Simulation summary

## cubic AlMgNbRu (#216)
r²SCAN results
V/N: 15 Å3/atom

## orthorhombic Fe2KSe3 (#63), (1 1 0) facet, t_film = 6.9 Å
r²SCAN results
remark: doubtful
WF: 4.1 eV

## CaZnPH (R-3m), (11-20) surface, 9.9 Å film
HSE results
IP: 4.5 eV

## trigonal Al2CNTa4 (#164), neutral O interstitial, periodic cell with 32 atoms
r2SCAN-L results
average DOS within approximately ±0.4 eV of the Fermi level: 0.311 states/eV per atom